Simulation summary

Formula  Case  Theory  Remark  Result
wurtzite-structure GaN with 58.3% of its cation sites occupied by Sc  zero stress, single Sc$_{28}$Ga$_{20}$N$_{48}$ SQS, lowest-energy unconstrained switching path found, 48 f.u. reversed  LDA  not checked against measurements  switching barrier 15.5 meV per formula unit
Si-substituted wurtzite GaN (cation-site fraction 6.25%) with compensating cation vacancies (cation-site fraction 2.08%)  zero stress, single Ga$_{44}$Si$_{3}$N$_{48}$ SQS, lowest-energy unconstrained switching path found, 48 f.u. reversed  HSE06 on r²SCAN+rVV10 geometries  not checked against measurements  switching barrier 88.8 meV per formula unit
wurtzite-structure GaN with 16.7% of its cation sites occupied by Y  (0001)-oriented film at +2% epitaxial strain, biaxial, one Ga$_{40}$Y$_{8}$N$_{48}$ special quasirandom structure, uniform switching through the hexagonal layered (h-BN-type) phase  PBEsol  not checked against measurements  switching barrier 336.3 meV per formula unit; energy of the reversed state relative to the start, with the dopants left in place 0.8 meV per formula unit
Co-substituted polar orthorhombic HfO$_{2}$ with Co on 3.12% of cation sites and 1.56% of the O sites vacant to compensate it  all stresses relaxed to zero, one SQS model Hf$_{31}$CoO$_{63}$, homogeneous (not domain-wall) switching with polar and spacer layers swapped  LDA  not checked against measurements; another path to the same state is lower  switching barrier 141.6 meV per formula unit
wurtzite-structure AlN with 33.3% of its cation sites occupied by In  (0001) film under +1% biaxial strain, one quasirandom Al$_{32}$In$_{16}$N$_{48}$ supercell, lowest of the unconstrained polarization-reversal paths found, 48 f.u. reversed  LDA  not checked against measurements  switching barrier 90.0 meV per formula unit
polar Pca2₁ phase of HfO$_{2}$ with 12.5 cat.% La and 12.5 cat.% Nb  all stresses relaxed to zero, one SQS model Hf$_{24}$La$_{4}$Nb$_{4}$O$_{64}$, homogeneous (not domain-wall) switching with polar and spacer layers swapped  PBEsol  not checked against measurements  switching barrier 24.8 meV per formula unit; energy of the reversed state relative to the start, with the dopants left in place -12.4 meV per formula unit; spontaneous polarization (half the charge switched along c) 49.3 μC/cm²
Ca-substituted polar orthorhombic Hf$_{0.5}$Zr$_{0.5}$O$_{2}$ with Ca on 3.12% of cation sites and 1.56% of the O sites vacant to compensate it  zero pressure, single Zr$_{16}$Hf$_{15}$CaO$_{63}$ SQS realization, uniform (no nucleation or domain walls) switching through the tetragonal phase  PBEsol  not checked against measurements  switching barrier 46.2 meV per formula unit; energy of the reversed state relative to the start, with the dopants left in place 15.6 meV per formula unit; spontaneous polarization (half the charge switched along c) 49.5 μC/cm²
wurtzite-structure GaN with 16.7% of its cation sites occupied by Gd  zero stress, single Ga$_{40}$Gd$_{8}$N$_{48}$ SQS, lowest-energy unconstrained switching path found, 48 f.u. reversed  r2SCAN  not checked against measurements  switching barrier 85.2 meV per formula unit
Gd-substituted polar orthorhombic ZrO$_{2}$ with Gd on 6.25% of cation sites and 1.56% of the O sites vacant to compensate it  zero pressure, single Zr$_{30}$Gd$_{2}$O$_{63}$ SQS realization, uniform (no nucleation or domain walls) switching through the tetragonal phase  r²SCAN+rVV10  not checked against measurements  switching barrier 27.8 meV per formula unit; energy of the reversed state relative to the start, with the dopants left in place 15.7 meV per formula unit; spontaneous polarization (half the charge switched along c) 47.7 μC/cm²
polar orthorhombic (space group No. 29) Hf$_{0.5}$Zr$_{0.5}$O$_{2}$ co-substituted with Gd (12.5% of cation sites) and Ti (6.25% of cation sites) plus compensating O-site vacancies (3.12% of O sites)  zero stress, single Hf$_{13}$Zr$_{13}$Gd$_{4}$Ti$_{2}$O$_{62}$ SQS, lowest-energy unconstrained switching path found, 32 f.u. reversed  r2SCAN  not checked against measurements; the polar phase is strongly distorted  switching barrier 59.0 meV per formula unit
Mg-substituted polar orthorhombic Hf$_{0.5}$Zr$_{0.5}$O$_{2}$ with Mg on 3.12% of cation sites and 1.56% of the O sites vacant to compensate it  all stresses relaxed to zero, one SQS model Zr$_{16}$Hf$_{15}$MgO$_{63}$, homogeneous (not domain-wall) switching with polar and spacer layers swapped  r²SCAN+rVV10  not checked against measurements; another path to the same state is lower  switching barrier 103.4 meV per formula unit
oxygen-deficient ferroelectric o-phase HfO$_{2}$ (Pca2_1), uncompensated, O-site vacancy fraction 1.56%  (001) film at +2% biaxial strain, Hf32O63 cell, uniform polarization reversal with oxygen crossing the cation planes, through Pbcm  r2SCAN  not checked against measurements  switching barrier 178.4 meV per formula unit; energy of the reversed state relative to the start, with the dopants left in place -0.1 meV per formula unit; spontaneous polarization (half the charge switched along c) 72.0 μC/cm²
polar o-ZrO$_{2}$ co-doped with cation-site Ta (12.5%) and anion-site N (6.25%)  zero stress, single Zr$_{28}$Ta$_{4}$O$_{60}$N$_{4}$ SQS, lowest-energy unconstrained switching path found, 32 f.u. reversed  r2SCAN  not checked against measurements  switching barrier 38.7 meV per formula unit
polar o-phase of Hf$_{0.5}$Zr$_{0.5}$O$_{2}$ (Pca2₁)  Hf$_{16}$Zr$_{16}$O$_{64}$ SQS (one configuration), (111) film strained biaxially by -3%, collective polarization reversal with role reversal of polar and spacer layers  HSE06 on r²SCAN+rVV10 geometries  not checked against measurements  switching barrier 20.5 meV per formula unit
wurtzite-structure GaN with 8.33% of its cation sites occupied by In  zero stress, single Ga$_{44}$In$_{4}$N$_{48}$ SQS, lowest-energy unconstrained switching path found, 48 f.u. reversed  r²SCAN+rVV10  not checked against measurements  switching barrier 119.3 meV per formula unit
polar orthorhombic (Pca21) ZrO2 with Al on 6.25% of the cation sites, Ce on 3.12% of the cation sites and compensating vacancies on 1.56% of the O sites  stress-free, one quasi-random Zr29Al2CeO63 cell, uniform polarization reversal with the polar and spacer layers swapping roles  r²SCAN+rVV10  not checked against measurements  switching barrier 31.9 meV per formula unit; energy of the reversed state relative to the start, with the dopants left in place 18.6 meV per formula unit; spontaneous polarization (half the charge switched along c) 44.8 μC/cm²
La-substituted polar orthorhombic HfO$_{2}$ with La on 12.5% of cation sites and 3.12% of the O sites vacant to compensate it  zero stress, single Hf$_{28}$La$_{4}$O$_{62}$ SQS, lowest-energy unconstrained switching path found, 32 f.u. reversed  PBEsol  not checked against measurements  switching barrier 84.5 meV per formula unit
polar orthorhombic (space group No. 29) ZrO$_{2}$ co-substituted with Gd (3.12% of cation sites) and Sc (3.12% of cation sites) plus compensating O-site vacancies (1.56% of O sites)  all stresses relaxed to zero, one SQS model Zr$_{30}$GdScO$_{63}$, homogeneous (not domain-wall) switching with polar and spacer layers swapped  r²SCAN+rVV10  not checked against measurements  switching barrier 36.1 meV per formula unit; energy of the reversed state relative to the start, with the dopants left in place 18.8 meV per formula unit; spontaneous polarization (half the charge switched along c) 48.7 μC/cm²
wurtzite-structure GaN with 25% of its cation sites occupied by In  σ = 0, Ga$_{36}$In$_{12}$N$_{48}$ SQS (one configuration), homogeneous P reversal, wurtzite → h-BN-like → inverted wurtzite  r2SCAN  not checked against measurements  switching barrier 444.8 meV per formula unit; energy of the reversed state relative to the start, with the dopants left in place 0.7 meV per formula unit; spontaneous polarization (half the charge switched along c) 125.5 μC/cm²
wurtzite Ga0.75Sc0.25N with Al on 16.7% of the cation sites  stress-free, one quasi-random Ga28Sc12Al8N48 cell, uniform polarization reversal through the layered hexagonal structure  LDA  not checked against measurements  switching barrier 214.3 meV per formula unit; energy of the reversed state relative to the start, with the dopants left in place 1.1 meV per formula unit
wurtzite ZnO with Cd on 8.33% of the cation sites  stress-free, one quasi-random Zn44Cd4O48 cell, lowest unconstrained path found for polarization reversal in 48 formula units  HSE06 on r²SCAN+rVV10 geometries  not checked against measurements  switching barrier 50.7 meV per formula unit
wurtzite-structure AlN with 50% of its cation sites occupied by Sc  (0001) film under -1% biaxial strain, one quasirandom Al$_{24}$Sc$_{24}$N$_{48}$ supercell, lowest of the unconstrained polarization-reversal paths found, 48 f.u. reversed  r2SCAN  not checked against measurements  switching barrier 51.9 meV per formula unit
wurtzite-structure GaN with 33.3% of its cation sites occupied by Y  (0001) film under +3% biaxial strain, one quasirandom Ga$_{32}$Y$_{16}$N$_{48}$ supercell, lowest of the unconstrained polarization-reversal paths found, 48 f.u. reversed  r2SCAN  not checked against measurements  switching barrier 45.5 meV per formula unit
polar o-ZrO$_{2}$ co-doped with cation-site Y (3.12%) and anion-site F (1.56%)  zero stress, single Zr$_{31}$YO$_{63}$F SQS, lowest-energy unconstrained switching path found, 32 f.u. reversed  r²SCAN+rVV10  not checked against measurements; its saddle is one of uniform reversal  switching barrier 40.5 meV per formula unit